Calculations on LiPN<sub>2</sub> (space group I-42d, tetragonal) with DFT (PBEsol) (remark: without LO-TO splitting) yield a highest optical phonon frequency at Γ of 1037 cm-1. With DFT (PBEsol), we obtain for Ru<sub>3</sub>Ag (space group P4/mmm, tetragonal) a density of states within about 0.2 eV of the Fermi energy of 1.267 states/eV per atom, an average band velocity magnitude at E<sub>F</sub> of 3.703 10⁵ m/s, a Voigt–Reuss–Hill shear modulus of 116.2 GPa, a Young's modulus (Voigt–Reuss–Hill average) of 301.6 GPa, a C<sub>11</sub> of 455.5 GPa and a C<sub>12</sub> of 127.6 GPa.